orthorhombic Ni5Pt6Mn (Immm, no. 71) / PBEsol (remark: doubtful: two programs disagree under PBEsol) / total magnetic moment per atom 0.66 μB per atom
trigonal NiSr3As2O9 (P-3m1, no. 164), at the lattice parameters of Sr3NiSb2O9 / r2SCAN / total magnetic moment per atom 0.13 μB per atom